Formula & Space group & System & Functional & Remark & Result \\
\hline
hcp Sc & P63/mmc & - & r2SCAN+rVV10 & - & relaxed volume difference with respect to the rev-vdW-DF2 value 3.1 % \\
(0001) face of beta-Si3N4 bearing 6.0 NH2 and 6.0 NH species per square nanometre & - & Hf atom (in H6HfN3; bonded to 3 N, and to 2 N of the surface) of the adsorbed product of the step N-Hf(NH2)2(NEtMe)* + NH3 → N-Hf(NH2)3* + HNEtMe (earlier: Hf(NEtMe)4 binds at N-H and loses NEtMe as HNEtMe, then NH3 replaces the grafted group's NEtMe with NH2, releasing HNEtMe (twice)), adsorbed at an areal density of 0.67/nm² & HSE06 ΔSCF on r2SCAN+rVV10 geometries & its lab check passed, but had no case like this; its calibration, in a metal, may not carry over; the product may have lower forms; less sure for a transition metal in a compound & Hf 4f7/2 core-level binding energy (CLBE, from the surface's pre-adsorption vacuum level, aligned to one measured peak) 19.42 eV \\